Calculated properties

r2SCAN meta-GGA gives a La(Y) center in cubic YB₆ in Pm-3m, no. 221 (on 1 of 8 sublattice sites) a unit cell dimension a of 4.098 Å, an average distance from the dopant site to its 24 nearest neighbors of 3.019 Å and a relative change in mean atomic volume of 0.593 %.